Computed values

Formula	Symmetry	Method	Remark	Result
CsTbSnI6 (cesium terbium tin iodide)	P312, #149	r2SCAN+rVV10	4f levels left out	calculated least direct gap 2.97 eV; calculated band gap with spin-orbit coupling 2.73 eV; calculated least direct gap with spin-orbit coupling 2.73 eV
Ca3SbP	P21/c, #14	r2SCAN+rVV10	-	calculated least direct gap 1.73 eV; calculated band gap with spin-orbit coupling 1.45 eV
Pu2Si2O7	C2/m, #12	DFT-r2SCAN	-	calculated least direct gap 0.99 eV; calculated band gap with spin-orbit coupling 0.85 eV
Na4PbSi2S6	C2	DFT-HSE06	-	calculated least direct gap 3.40 eV; calculated band gap with spin-orbit coupling 2.56 eV; calculated least direct gap with spin-orbit coupling 2.95 eV
LiAgCaI4 (lithium silver calcium iodide)	Imma, #74	r2SCAN+rVV10	-	calculated least direct gap 3.04 eV; calculated band gap with spin-orbit coupling 2.78 eV
Co2MnFe3(PO4)6	R3, #146	DFT-HSE06	-	calculated least direct gap 1.64 eV
SrPuV2O8 (strontium plutonium vanadium oxide)	I-4m2, #119	DFT-HSE06	-	calculated least direct gap 3.18 eV
OsI2F2	Cmmm, #65	DFT-HSE06	-	calculated least direct gap 1.66 eV
gamma-Pb3V2O8	-	DFT-HSE06	-	calculated least direct gap 4.35 eV; calculated band gap with spin-orbit coupling 4.01 eV; calculated least direct gap with spin-orbit coupling 4.06 eV
C6H4CuN4O2	P212121, #19	DFT-HSE06	-	calculated least direct gap 3.06 eV
CaCu(AsO4)(OH)	P212121, #19	DFT-r2SCAN	-	calculated least direct gap 1.33 eV
Ce2CuScS5 (cerium copper scandium sulfide)	Cmc21, #36	DFT-HSE06	-	calculated least direct gap 0.99 eV
C14H13O5P	P-1	DFT-HSE06	-	calculated least direct gap 3.74 eV; calculated band gap with spin-orbit coupling 3.73 eV
K3Zn2CoF9 (potassium zinc cobalt fluoride)	P-3m1, #164	DFT-HSE06	-	calculated least direct gap 5.09 eV
Na3AlCr2Se6	C2/m	DFT-HSE06	-	calculated least direct gap 1.99 eV
Ca2AgWO6 (calcium silver tungsten oxide)	P1, #1	DFT-HSE06	-	calculated least direct gap 1.91 eV; calculated band gap with spin-orbit coupling 1.83 eV
RbScTi2O6 (rubidium scandium titanium oxide)	C2/c, #15	DFT-r2SCAN	-	calculated least direct gap 3.76 eV
Ba2FeScAsO3	P4/nmm	DFT-r2SCAN	-	calculated least direct gap 0.67 eV
CaAcMo2O8 (calcium actinium molybdenum oxide)	I-4, #82	DFT-HSE06	-	calculated least direct gap 1.46 eV
SrLaAuSe3 (strontium lanthanum gold selenide)	Pnma, #62	r2SCAN+rVV10	-	calculated least direct gap 1.62 eV; calculated band gap with spin-orbit coupling 1.55 eV
SeO2	P42/mbc, #135	DFT-HSE06	-	calculated least direct gap 5.34 eV; calculated band gap with spin-orbit coupling 5.06 eV
RbKSnCl4 (rubidium potassium tin chloride)	I4mm, #107	DFT-HSE06	-	calculated least direct gap 2.02 eV; calculated band gap with spin-orbit coupling 1.83 eV; calculated least direct gap with spin-orbit coupling 1.83 eV
LaGeSbO6	P312	DFT-HSE06	-	calculated least direct gap 5.72 eV; calculated band gap with spin-orbit coupling 5.52 eV; calculated least direct gap with spin-orbit coupling 5.69 eV
LiSc2TaO6	R3	DFT-HSE06	-	calculated least direct gap 6.02 eV; calculated band gap with spin-orbit coupling 5.87 eV; calculated least direct gap with spin-orbit coupling 5.95 eV
Ba2CaAg2S4 (barium calcium silver sulfide)	C2/m, #12	DFT-HSE06	-	calculated least direct gap 2.44 eV; calculated band gap with spin-orbit coupling 2.43 eV
KAgUS3	Cmcm	r2SCAN+rVV10	-	calculated least direct gap 0.53 eV; calculated band gap with spin-orbit coupling 0.25 eV
SrAl2Si2O8	P-3c1, #165	DFT-HSE06	-	calculated least direct gap 6.57 eV; calculated band gap with spin-orbit coupling 6.57 eV
ZnS2O6F2	P-3, #147	DFT-HSE06	-	calculated least direct gap 8.13 eV; calculated band gap with spin-orbit coupling 7.37 eV
Na2CeMnCl8 (sodium cerium manganese chloride)	P2/m, #10	r2SCAN+U+rVV10	-	calculated least direct gap 0.46 eV
IrBr3 (iridium bromide)	C2/m, #12	DFT-HSE06	-	calculated least direct gap 2.84 eV; calculated band gap with spin-orbit coupling 2.73 eV; calculated least direct gap with spin-orbit coupling 2.78 eV
MgNi2O4 (magnesium nickel oxide)	Cm, #8	r2SCAN+U	-	calculated least direct gap 0.45 eV
monoclinic CuMnO2	-	DFT-HSE06	-	calculated least direct gap 2.34 eV